- Ca2AgZn4Ge3 (P-4m2, no. 115), neutral Zn-on-Ca antisite, 30-site supercell: DFT (r2SCAN) mean outward shift of the defect site's first shell of neighbours -0.007 Å, largest shift of a host atom 0.151 Å
- Nb3Mo3CN5 (P3m1), neutral C-on-N antisite (site 5 of 5), 48-atom cell: DFT (r2SCAN) mean outward shift of the defect site's first shell of neighbours -0.010 Å, largest shift of a host atom 0.017 Å
- HgZn3STe3 (Amm2, no. 38), neutral Zn-on-Hg antisite, 32-site supercell: hybrid DFT (HSE06) mean outward shift of the defect site's first shell of neighbours -0.154 Å, largest shift of a host atom 0.168 Å
- NaLiH2S2 (C2), neutral S vacancy, 24-atom cell: hybrid DFT (HSE06) mean outward shift of the defect site's first shell of neighbours -1.506 Å, largest shift of a host atom 1.603 Å
- MgHgI2 (P6_3/mmc, no. 194), neutral missing I atom, 32-site supercell: hybrid DFT (HSE06) mean outward shift of the defect site's first shell of neighbours -0.060 Å, largest shift of a host atom 0.403 Å
- NbTi3O8 (Cm, no. 8), neutral missing Ti atom (site 1 of 3), 36-site supercell: DFT (r2SCAN) mean outward shift of the defect site's first shell of neighbours 0.172 Å, largest shift of a host atom 0.366 Å
- TiNbCo5Al (Pmm2, no. 25), neutral Nb-on-Ti antisite, 32-site supercell: DFT (r2SCAN) mean outward shift of the defect site's first shell of neighbours 0.016 Å, largest shift of a host atom 0.031 Å
- MgCdSn4O6 (Cm), neutral O vacancy (next to 1 Cd, 1 Mg and 2 Sn), 36-atom cell: r²SCAN+D3(BJ) mean outward shift of the defect site's first shell of neighbours -0.015 Å, largest shift of a host atom 0.446 Å
- Ta2VO6 (C2/m, no. 12), neutral missing Ta atom, 36-site supercell: hybrid DFT (HSE06) mean outward shift of the defect site's first shell of neighbours 0.252 Å, largest shift of a host atom 0.835 Å
- In2Bi2Se5 (P-3m1, no. 164), neutral missing Se atom (next to 3 Bi), 36-site supercell: r²SCAN+D3(BJ) mean outward shift of the defect site's first shell of neighbours -0.133 Å, largest shift of a host atom 0.143 Å
- Fe2PtNi (I4/mmm, no. 139), neutral missing Pt atom, 32-site supercell: DFT (r2SCAN) mean outward shift of the defect site's first shell of neighbours -0.055 Å, largest shift of a host atom 0.067 Å
- Sc4ZrCu (P4/mmm, no. 123), neutral Sc-on-Zr antisite, 24-site supercell: DFT (r2SCAN) mean outward shift of the defect site's first shell of neighbours 0.013 Å, largest shift of a host atom 0.019 Å
- MgScAu2Si2 (P-6m2, no. 187), neutral missing Si atom, 24-site supercell: DFT (r2SCAN) mean outward shift of the defect site's first shell of neighbours 0.004 Å, largest shift of a host atom 0.225 Å
- YTa2Ni9 (R-3m, no. 166), neutral missing Ni atom (10-fold site), 36-site supercell: DFT (r2SCAN) mean outward shift of the defect site's first shell of neighbours -0.053 Å, largest shift of a host atom 0.366 Å
- Ba7Ca (Fm-3m), neutral Ba-on-Ca antisite, 32-atom cell: DFT (r2SCAN) mean outward shift of the defect site's first shell of neighbours 0.109 Å, largest shift of a host atom 0.109 Å
- Ba2MgGa3Al4 (P-4m2, no. 115), neutral missing Al atom (site 3 of 3), 30-site supercell: DFT (r2SCAN) mean outward shift of the defect site's first shell of neighbours -0.141 Å, largest shift of a host atom 0.556 Å
- Ge2Si13C (Cm, no. 8), neutral missing Si atom (site 6 of 13), 32-site supercell: DFT-PBEsol mean outward shift of the defect site's first shell of neighbours -0.317 Å, largest shift of a host atom 0.828 Å
- CdZn5SeTe5 (P3m1, no. 156), neutral missing Cd atom, 48-site supercell: DFT (r2SCAN) mean outward shift of the defect site's first shell of neighbours -0.182 Å, largest shift of a host atom 0.217 Å
- NaBiHf2O6 (C2/m, no. 12), neutral Na-on-Hf antisite, 30-site supercell: DFT (r2SCAN) mean outward shift of the defect site's first shell of neighbours 0.242 Å, largest shift of a host atom 1.661 Å
- MgTi2FeIr2Ga2 (P-4m2, no. 115), neutral Ti-on-Ga antisite, 32-site supercell: DFT (r2SCAN) mean outward shift of the defect site's first shell of neighbours -0.001 Å, largest shift of a host atom 0.097 Å
- Sr2Pd4GeAs3 (P-4m2, no. 115), neutral missing Pd atom (site 1 of 3), 30-site supercell: DFT (r2SCAN) mean outward shift of the defect site's first shell of neighbours 0.034 Å, largest shift of a host atom 0.106 Å
- Y5ZrSb6 (C2/m, no. 12), neutral missing Y atom (site 1 of 3), 36-site supercell: DFT (r2SCAN) mean outward shift of the defect site's first shell of neighbours -0.029 Å, largest shift of a host atom 0.072 Å
- LaHfAu2Ga2 (Amm2, no. 38), neutral missing Ga atom, 24-site supercell: DFT (r2SCAN) mean outward shift of the defect site's first shell of neighbours -0.028 Å, largest shift of a host atom 0.516 Å
- AuCuIn4 (P4/mmm, no. 123), neutral missing Cu atom, 24-site supercell: DFT (r2SCAN) mean outward shift of the defect site's first shell of neighbours -0.045 Å, largest shift of a host atom 0.045 Å
- Sr3PtGa3Ge2 (P31m), neutral Ge vacancy, 27-atom cell: DFT (r2SCAN) mean outward shift of the defect site's first shell of neighbours 0.000 Å, largest shift of a host atom 0.230 Å
- MgPt6Bi (P4/mmm, no. 123), neutral missing Bi atom, 32-site supercell: DFT (r2SCAN) mean outward shift of the defect site's first shell of neighbours -0.113 Å, largest shift of a host atom 0.171 Å
- ZrPd14In (P4/mmm, no. 123), neutral missing Pd atom (site 2 of 5), 32-site supercell: DFT (r2SCAN) mean outward shift of the defect site's first shell of neighbours -0.020 Å, largest shift of a host atom 0.041 Å
- Sn3Ge4Se2Te5 (Cm), neutral Sn-on-Se antisite (next to 3 Ge and 3 Sn), 42-atom cell: DFT (r2SCAN) mean outward shift of the defect site's first shell of neighbours -0.027 Å, largest shift of a host atom 0.174 Å
- Sc3Se (Pnma), neutral Se vacancy, 32-atom cell: DFT (r2SCAN) mean outward shift of the defect site's first shell of neighbours -0.075 Å, largest shift of a host atom 0.172 Å
- Sn2GeSiO8 (P2/m, no. 10), neutral Si-on-Sn antisite, 48-site supercell: DFT-PBEsol mean outward shift of the defect site's first shell of neighbours -0.197 Å, largest shift of a host atom 0.226 Å
- InAl3As3Sb (P3m1), neutral Sb-on-As antisite (next to 4 Al), 32-atom cell: hybrid DFT (HSE06) mean outward shift of the defect site's first shell of neighbours 0.120 Å, largest shift of a host atom 0.136 Å
- V2CoNiSi2 (P-4m2, no. 115), neutral Co-on-vanadium antisite, 24-site supercell: DFT-PBEsol (remark: doubtful: the result may have an error that comes from the set-up or the analysis) mean outward shift of the defect site's first shell of neighbours -0.005 Å